DFT results

Al(N(CH3)2)3 adsorbed on Al/Sc-terminated Al3Sc(111) precovered with 2.0 acac per nm², 2.03 nm² cell, acac: acetylacetonate by rev-vdW-DF2 (remark: the layer rearranges into a higher form than its reference, and a lower one may exist) → change in surface work function after adsorption -0.17 eV, harmonic ν_max of the adsorbate 3032 cm⁻¹
SiH3SiHSiH3 adsorbed on Si/Ti-terminated Ti5Si3(0001) by rev-vdW-DF2 (remark: the program warned about an electronic state) → work function change upon adsorption at one adsorbate per 1.44 nm² -0.21 eV, harmonic ν_max of the adsorbate 2164 cm⁻¹
Al(CH3CH(CH2)CH3)3 adsorbed on Al-terminated θ-CuAl2(001) precovered with 1.6 dmap per nm², 1.83 nm² cell, dmap: 1-dimethylamino-2-propoxide by rev-vdW-DF2 (remark: the layer rearranges into a higher form than its reference, and a lower one may exist; an adsorbed state may be short-lived; it may split as it lands) → change in surface work function after adsorption 0.79 eV
CH3NCH2 adsorbate on Al-terminated Al3Ti(110) bearing 11.4 C atoms nm⁻², 1.4 nm² cell by rev-vdW-DF2 (remark: the surface itself rearranges; may include a further rebuilding of the surface) → change in surface work function after adsorption -0.31 eV, harmonic ν_max of the adsorbate 2949 cm⁻¹